Calculated properties

Sn3ZnO4 (P-1) by HSE => theoretical energy band gap 1.50 eV